Simulation summary

* Cd1 Cu2 Ge1 S3 Se1 [Cm, #8], neutral S vacancy, S-rich: DFT-r2SCAN formation energy 2.06 eV
* Pd2 Y6 Zn1 [Immm, #71], neutral Zn vacancy, Zn-rich: DFT-r2SCAN formation energy 1.55 eV
* LiNbO3-type zinc metagermanate, neutral O vacancy, O-rich: DFT-r2SCAN formation energy 4.61 eV
* Sc2SiTe [R-3m], neutral Te vacancy, Te-rich: r²SCAN+rVV10 formation energy 3.73 eV